DFT results

r²SCAN with the gap of HSE06, with independent particles predicts that GaBa3Te4I (space group I4/mcm, No. 140) (gap: HSE06, wavelength: 248, period: 100, width: 30, height: 150) has a thin-film refractive index (n) at λ = 248 nm of 3.16 and an imaginary part of the film's refractive index at 248 nm of 1.99.
r²SCAN with the gap of HSE06, with independent particles gives Nb2Bi3YSrO11Te (space group P21, No. 4) (gap: HSE06, wavelength: 248, period: 100, width: 30, height: 150) a thin-film refractive index (n) at λ = 248 nm of 2.64 and an imaginary part of the film's refractive index at 248 nm of 1.64.
r²SCAN with the gap of HSE06, with independent particles predicts that Nb3Zr3O3N7 (space group Cm, No. 8) (gap: HSE06, wavelength: 248, period: 100, width: 30, height: 150) has a thin-film refractive index (n) at λ = 248 nm of 2.66 and an imaginary part of the film's refractive index at 248 nm of 1.46.
r²SCAN with the gap of G0W0 from r²SCAN, with independent particles gives NbTa2N5 (space group Cmcm, No. 63) (gap: G0W0, wavelength: 248, period: 100, width: 30, height: 150) a thin-film refractive index (n) at λ = 248 nm of 2.77 and an imaginary part of the film's refractive index at 248 nm of 1.90.